Computed values

## lithium chromium vanadium oxide (LiCrVO₄) [Imma], element: O
r2SCAN+U results
surface V_O formation energy: 4.14 eV

## Zr3N4 [R-3m]
PBEsol results
calculated band gap Eg: 1.0 eV
measured: Zr3N4 (phase not stated): band gap = 2.2 eV (approximate value)